formula; space group; system; functional; remark; result
sinoite (Si2ON2); -; point defect Mg_Si; HSE06; this charge state isn't settled; "nearest-neighbor Mg-O distance (charge state +4) 1.88 Å; displacement of Mg from the lattice site in charge state +4 3.07 Å; nearest-neighbor Mg-O distance (charge state +2) 1.88 Å; displacement of Mg from the lattice site in charge state +2 3.18 Å; nearest-neighbor Mg-O distance (charge state 0) 1.79 Å; displacement of Mg from the lattice site in charge state 0 0.28 Å"
ZrHfO4; P-1; point defect Mg_Hf, chemically ordered alloy; HSE06; this charge state isn't settled; "nearest-neighbor Mg-O distance (charge state -2) 2.04 Å; displacement of Mg from the lattice site in charge state -2 0.09 Å"